Computed values

Within r²SCAN+rVV10, the band of the symmetric C-H stretch of CH3 bonded to Hf (one mode per cell) at the reacting site after the step O-H* + Hf(MeCp)2Me(OMe) → O-Hf(MeCp)Me(OMe)* + MeCpH on hydroxylated (101) face of α-cristobalite SiO2 with 4.9 OH nm⁻² present as single silanols (1.6 nm² supercell) (remark: not checked against measurements; the product may have lower forms) is found to have an out-of-plane IR intensity per cell of 0.0 km/mol.
The band of the bend of SiH bonded to three Si (6 modes per cell) at the reacting site after the step Si-H* + Mo(NtBu)2(NMe2)2 → Si-Mo(NtBu)2(NMe2)* + HNMe2 on H/Si(100)-(2×1) at 1 ML coverage (one H on each dimerized Si) (1.2 nm² supercell) was studied in DFT (PBEsol) (remark: not checked against measurements; the product may have lower forms; rough, from few k-points), where its IIR per cell (in-plane, x + y) equals 1700 km/mol.
Within rev-vdW-DF2, the band of the symmetric C-H stretch of CH2 bonded to two C (one mode per cell) at the reacting site after the step N-H* + Si(nPr)(OMe)3 → N-Si(nPr)(OMe)2* + MeOH on (0001)-oriented β-Si3N4 with 6.0 NH2 and 6.0 NH surface species per nm² (1.5 nm² supercell) (remark: not checked against measurements; the product may have lower forms) is found to have an out-of-plane IR intensity per cell of 7.6 km/mol.